DFT results

Y3CoGa3Sn2 (P-62m) was studied in r2SCAN meta-GGA, where its electronic DOS at the Fermi energy equals 0.34 per eV per atom.
TiTa₂Pt (Ama2, orthorhombic) was studied in r2SCAN meta-GGA, where its electronic DOS at the Fermi energy equals 0.46 per eV per atom.
MnRh₅Pt₂ (I4/mmm, tetragonal) was studied in r2SCAN meta-GGA, where its electronic DOS at the Fermi energy equals 1.21 per eV per atom.
Ba₅Ag₄In (P4/mmm, tetragonal) was studied in r2SCAN meta-GGA, where its electronic DOS at the Fermi energy equals 0.86 per eV per atom.
Within r2SCAN meta-GGA, Ba₂Zn₃ (Immm, orthorhombic) is found to have an electronic DOS at the Fermi energy of 0.56 per eV per atom.
Within r²SCAN+rVV10, InSb₂Se (P2₁/m, monoclinic) is found to have an electronic DOS at the Fermi energy of 0.22 per eV per atom.
Within r2SCAN meta-GGA, La₂Ni₃PdP₄ (P-4m2, tetragonal) is found to have an electronic DOS at the Fermi energy of 0.37 per eV per atom.
Within r2SCAN meta-GGA, ErNi₅Si₃ (Pnma, orthorhombic) is found to have an electronic DOS at the Fermi energy of 0.43 per eV per atom.
Cu3Ti-type Cu₃Sn was studied in r2SCAN meta-GGA, where its electronic DOS at the Fermi energy equals 0.26 per eV per atom.
InIr3Te5 (P2/m) was studied in r2SCAN meta-GGA, where its electronic DOS at the Fermi energy equals 0.22 per eV per atom.
Within r2SCAN meta-GGA, ZrPt5Al (P4/mmm) is found to have an electronic DOS at the Fermi energy of 0.27 per eV per atom.
Cu3Ga (P63/mmc) was studied in r2SCAN meta-GGA, where its electronic DOS at the Fermi energy equals 0.30 per eV per atom.
Mo₂Co₃Ir₃ (P-6m2, hexagonal) was studied in r2SCAN meta-GGA, where its electronic DOS at the Fermi energy equals 0.44 per eV per atom.
Within r2SCAN meta-GGA, Sr2RhPdAl4 (Amm2) is found to have an electronic DOS at the Fermi energy of 0.44 per eV per atom.
Within r²SCAN+rVV10, La₆PdSe₅ (C2/m, monoclinic) is found to have an electronic DOS at the Fermi energy of 0.46 per eV per atom.
Rh₅Al₂Si (Pbam, orthorhombic) was studied in r2SCAN meta-GGA, where its electronic DOS at the Fermi energy equals 0.37 per eV per atom.
Ba₂Pd₄AgSn₃ (P-4m2, tetragonal) was studied in r2SCAN meta-GGA, where its electronic DOS at the Fermi energy equals 0.54 per eV per atom.
Ho₃Ir (Pnma, orthorhombic) was studied in r2SCAN meta-GGA, where its electronic DOS at the Fermi energy equals 0.85 per eV per atom.
SrInBi (Pnma, orthorhombic) was studied in r²SCAN+rVV10, where its electronic DOS at the Fermi energy equals 0.16 per eV per atom.
Rh₆Ga₅ (Immm, orthorhombic) was studied in r2SCAN meta-GGA, where its electronic DOS at the Fermi energy equals 0.29 per eV per atom.
Within r2SCAN meta-GGA, Ce4Pd10In21 (C2/m) is found to have an electronic DOS at the Fermi energy of 0.34 per eV per atom.
Within r2SCAN meta-GGA, ScPd₃Ge₂ (C2/m, monoclinic) is found to have an electronic DOS at the Fermi energy of 0.51 per eV per atom.
Sc₂FeRu₂Rh₃B₂ (Pbam, orthorhombic) was studied in r2SCAN meta-GGA, where its electronic DOS at the Fermi energy equals 0.35 per eV per atom.
Ca₅ZnGa₄ (P4/mmm, tetragonal) was studied in r2SCAN meta-GGA, where its electronic DOS at the Fermi energy equals 0.46 per eV per atom.